Simulation summary

HfSiO₄ (hafnium(IV) silicate) (space group I4₁/amd), defect pair of Si-site P and Hf-site La by HSE06 hybrid DFT (remark: shallow levels aren't counted) => highest stable charge 1 e
molybdenite (moly disulfide) (space group P6₃/mmc), defect pair of an interstitial H atom and Mo-site Re by HSE06 hybrid DFT (remark: shallow levels aren't counted) => highest stable charge 2 e, lowest stable charge 0 e